DFT results

B2GP-PLYP-D3(BJ)//ωB97X-D3(BJ) predicts that the gas-phase dissociative ionization e⁻ + Ir(acac)(chd) → Ir(chd) + acac⁺ (rearranged) + 2 e⁻ (acac: acetylacetonato, chd: 1,3-cyclohexadiene) (remark: not checked against measurements) has a thermochemical threshold energy at 0 K of 13.72 eV.

r²SCAN+rVV10 predicts that W(NtBu)2(NMe2)2 adsorbed on β-Si3N4(0001) with 6.0 OH and 6.0 NH per nm² (coverage 0.67 per nm², intact) (remark: the surface is metastable, as it has a lower form) has a net Bader charge on the adsorbate of 0.14 e and a vacuum level shift on adsorption of -1.46 eV.

ωB97M-V//ωB97X-D3(BJ) predicts that gaseous AlMe3(py) (name: trimethyl(pyridine)aluminium) (remark: not checked against measurements) has a vertical ionization energy of 8.60 eV, an adiabatic ionization energy of 7.57 eV, a vertical electron affinity of 0.30 eV, an adiabatic electron affinity of 0.77 eV and an anion vertical detachment energy of 1.03 eV.

RPBE at r²SCAN's lattice predicts that the Ba(Hf)–N(O) center in monoclinic HfO2 (charge +2, at a 3-fold site of O, C1 symmetry) has a mean distance from N to 2 O neighbours (for the defect's N) of 1.375 Å.

scalar-relativistic r²SCAN predicts that a free pair of neutral zinc and strontium atoms (lowest electronic state found, spin-unrestricted) has an expectation value of S² (0.6 Å apart) of 6.01, an expectation value of S² (0.7 Å apart) of 2.02, an expectation value of S² (0.8 Å apart) of 2.01, an expectation value of S² (0.9 Å apart) of 2.01, an expectation value of S² (1 Å apart) of 2.01 and an expectation value of S² (1.1 Å apart) of 2.01.

HSE06 on r²SCAN geometries predicts that an In atom (bonded to 5 O; to 6 O without the defect; 2.45 Å from the defect) at an O vacancy (charge +2; the missing O was bonded to 3 In and 1 Zn; nearest metals In at 2.4 Å, In at 2.5 Å, Zn at 2.7 Å, In at 2.9 Å and Zn at 3.1 Å) in amorphous In-Ga-Zn oxide (In:Ga:Zn = 5:1:6) (remark: such values missed their lab check, which had only other elements; a learned potential made the glass) has a quadrupole coupling C_Q of ¹¹⁵In of 288 MHz.

RPBE gives a Si dangling bond backed by two O and one Si near the SiO2/Si(001) interface (model 2) (0.9 Å into the amorphous SiO2 from interface 1, total charge 0, reaction: Si• + HCl → Si-Cl + H) (remark: one path at one site in one model; a route with other bond changes is lower; not checked against measurements) an energy of the transition state relative to the neutral dangling bond alone and HCl in the gas of 1.08 eV.

ωB97M-V//ωB97X-D3(BJ) predicts that the gas-phase dissociative electron attachment e⁻ + GaMe(NHtBu) → Ga(NHtBu) + CH3⁻ (remark: not checked against measurements) has a thermochemical threshold energy at 0 K of 1.02 eV.

CCSD(T)//ωB97X-D3(BJ) gives gaseous Mo(CO)2(NO) (name: dicarbonyl(nitrosyl)molybdenum) (remark: not checked against measurements; spin-contaminated) a vertical ionization energy of 6.96 eV, an adiabatic ionization energy of 6.62 eV, an adiabatic electron affinity of 1.93 eV and an anion vertical detachment energy of 2.35 eV.

ωB97M-V//ωB97X-D3(BJ) predicts that the gas-phase dissociative electron attachment e⁻ + SiMeI3 → SiI3 + CH3⁻ (remark: not checked against measurements) has a thermochemical threshold energy at 0 K of 3.65 eV.

DD-r²SCAN predicts that the Zn(Ga)–V(O) center in InGaZnO4 (No. 10) (with its cations ordered, in its lowest form at each charge) (remark: not checked against measurements) has a transition level above valence band (+1/-1) of 3.53 eV, a pressure coefficient of the transition level's height above the valence band (+1/-1) of -24 meV/GPa and a pressure coefficient of the transition level's depth below the conduction band (+1/-1) of 47 meV/GPa.

PBE0-D3(BJ)//ωB97X-D3(BJ) predicts that gaseous CoCl2(py)⁺ (quintet, cation of: dichloro(pyridine)cobalt) (remark: the triplet is spin-contaminated, so the true gap may differ much) has an electronic energy of the triplet relative to the quintet of 0.66 eV.

binary-encounter-Bethe (BEB) theory on Hartree-Fock orbitals with an ωB97M-V threshold predicts that gaseous CF2I (name: difluoroiodomethyl radical) (remark: not checked against measurements) has a peak total electron-impact ionization cross section of 7.92 Å² and an electron energy at the peak of the ionization cross section of 78 eV.

rev-vdW-DF2//r²SCAN+rVV10 predicts that the reaction HfCl4 → HfCl3* + Cl* at a full inhibitor layer of acetic acid (bound by AcOH → C2H3O* + O* + ½ H2; 3.9 per nm²) on bare (110) face of molybdenum (1.54 nm² cell) (remark: not checked against measurements) has a reaction energy (from the separated reactants to the adsorbed products) of -1.99 eV.

ωB97X-D3(BJ) predicts that gaseous SiF3(OiPr)⁻ (doublet, anion of: trifluoro(isopropoxy)silane) (remark: the ion is at best metastable) has a shortest Si-F distance (center to ligand) of 1.650 Å, a longest Si-F distance (center to ligand) of 1.710 Å, a Si-O distance of 1.688 Å, a smallest F-Si-F angle of 93 degrees, a largest F-Si-F angle of 165 degrees and a smallest F-Si-O angle of 94 degrees.

HSE06-D3//r²SCAN+rVV10 gives Hf(OEt)4 adsorbed on amorphous SiO2 with 4.1 OH per nm² (coverage 0.34 per nm², reacted: split into HfC6H15O3 (on O) and C2H5O (on Si), 1 Hf-O bond opened) (remark: the same calculation in r2SCAN+rVV10 missed its lab check; one small patch, and a learned potential made the glass; counts from the monomer, though the vapour can be largely dimers; the surface is metastable, as it has a lower form; other products may be lower) a reactive adsorption energy from the gas (negative if exothermic) of -1.94 eV.